Computed values

At the ωB97M-V//r2SCAN+rVV10 level, the etch step (*NH)(*O)2SiF + CH3F(g) → (*O)2SiF2···*NH(CH3) (CH3F adding across the Si-N back bond; NH in place of one of the site's O neighbours) on hydroxylated α-cristobalite SiO2(101) with 4.9 single silanols per nm² (1.63 nm² slab cell) (remark: not checked against measurements) shows an adsorption energy before reaction (negative if bound) of -0.33 eV and a reaction energy (from the separated reactants to the product) of -0.51 eV. According to ωB97M-V//r2SCAN+rVV10 with a CCSD(T) cluster correction, the reaction Si-H* + SiMe3(NMe2) → Si-SiMe3* + HNMe2 (ligand exchange on a hydrogen-ended surface) on Si(111):H with one H bonded to each outermost Si (in-plane supercell area 1.15 nm²) (remark: not checked against measurements) has an adsorption energy before reaction (negative if bound) of -0.45 eV, a reaction energy (from the separated reactants to the separated products) of 0.12 eV, a reaction energy (from the separated reactants to the adsorbed products, before desorption) of -0.26 eV and a desorption energy of the gaseous product of 0.38 eV. At the HSE06-D3(BJ)//r2SCAN+rVV10 level, the reaction Ge2H6(g) → GeH3* + GeH3* (dissociative adsorption; GeH3 goes to the Ge atom and GeH3 to the Si atom) at two neighbouring rebonded atoms at a step's foot (bare Si and bare Ge) on otherwise H-covered Si(001)-2×1 with rebonded SB steps (4.73 nm² cell) (remark: not checked against measurements) shows an adsorption energy before reaction (negative if bound) of -0.81 eV and a reaction energy (from the separated reactants to the product, at the best site found) of -2.79 eV.